formula	symmetry	system	functional	remark	defect formation energy [eV]
ilmenite CoMnO₃	-	neutral Li interstitial, vs. pure elements, 40 atoms/cell	r2SCAN+rVV10	doubtful: it includes the strain energy of another functional's geometry	-1.44
KNa2ScI6	R3	neutral I vacancy (site 1 of 2), 30-atom cell, from the pure elements	DFT-r2SCAN	-	2.94
HfMo₂N₃	P6₃22	neutral O interstitial, vs. pure elements, 36 atoms/cell	DFT-r2SCAN	-	2.25
Sc₂In₃	P4/m	neutral In-on-Sc antisite defect, supercell size: 30 atoms, chemical potential limit: Sc-rich	DFT-r2SCAN	-	2.25
Sc₆Te₂Se	C2/m	neutral Se self-interstitial, vs. pure elements, 27 atoms/cell	r2SCAN-L	doubtful: it includes the strain energy of another functional's geometry	-1.22
Sc₂Pt₂In	P4/mbm	neutral Pt vacancy, vs. pure elements, 30 atoms/cell	DFT-r2SCAN	-	2.11
RbNa₄I₅	C2/m	neutral I vacancy (next to 4 Na and 2 Rb), vs. pure elements, 30 atoms/cell	r2SCAN+rVV10	doubtful: it includes the strain energy of another functional's geometry	4.17
Hf₄AlC₂Te	P6̄m2	neutral Al-on-Hf antisite defect (site 1 of 2), vs. pure elements, 32 atoms/cell	DFT-r2SCAN	-	2.53
SbTeCl	P3m1	neutral Te interstitial, 27-atom cell, from the pure elements	DFT (LDA)	doubtful: it includes the strain energy of another functional's geometry	1.51
PtGaSi	F-43m	neutral Ga vacancy, 48-atom cell, from the pure elements	DFT-r2SCAN	doubtful	1.39
Sr₂LuNbO₆ double perovskite	-	neutral Sr vacancy, vs. pure elements, 40 atoms/cell	DFT-PBEsol	-	8.78
SrNi₂Sb₂	P4/nmm	neutral Ni vacancy (5-fold site), vs. pure elements, 30 atoms/cell	MS0	doubtful: it includes the strain energy of another functional's geometry	0.51
ScInGaN₃	Cm	neutral Ga self-interstitial, vs. pure elements, 36 atoms/cell	DFT-HSE06	doubtful: it includes the strain energy of another functional's geometry	4.91
Ba₂Au₄AgSi₃	P4̄m2	neutral Ag-on-Au antisite defect (site 2 of 3), vs. pure elements, 30 atoms/cell	TM	doubtful: it includes the strain energy of another functional's geometry	0.43
SrHfP₂O₈	C2/m	neutral O self-interstitial, vs. pure elements, 36 atoms/cell	DFT-PBEsol	-	1.65
NbW₃Se₇Te	P3m1	neutral W vacancy (site 2 of 3), vs. pure elements, 48 atoms/cell	DFT-HSE06	doubtful: it includes the strain energy of another functional's geometry	3.71
NbVI6	P-31m	neutral V-on-I antisite, 24-atom cell, from the pure elements	r2SCAN+D3(BJ)	doubtful	3.58
Cu₁₄InGa	P4/mmm	neutral Ga-on-Cu antisite defect (site 2 of 5), vs. pure elements, 32 atoms/cell	DFT-PBEsol	-	-0.42
quadruple perovskite AgCu₃V₄O₁₂	-	neutral Ag-on-vanadium antisite defect, vs. pure elements, 40 atoms/cell	r2SCAN+D3(BJ)	doubtful: it includes the strain energy of another functional's geometry	8.07
YTaO₄	Pmn2₁	neutral Y-on-Ta antisite defect, vs. pure elements, 24 atoms/cell	r2SCAN+D3(BJ)-ATM	-	1.85
cubic Hf₃N₄	I4̄3d	neutral N vacancy, supercell size: 28 atoms, chemical potential limit: N-rich	SCAN	doubtful: it includes the strain energy of another functional's geometry	3.92
Hf6Fe5Ni	Immm	neutral Fe vacancy (site 2 of 3), 24-atom cell, from the pure elements	SevenNet-0 (machine-learned potential)	doubtful: it relaxed to a cell whose proportions differ from the given one's by over 8%	1.43
CaCu3S3	R-3	neutral S interstitial, 28-atom cell, from the pure elements	DFT-PBEsol	-	1.20
Sc₂Ga₈Al	P4/mmm	neutral Al-on-Ga antisite defect (site 3 of 3), vs. pure elements, 44 atoms/cell	r2SCAN+SOC	doubtful: it includes the strain energy of another functional's geometry	0.08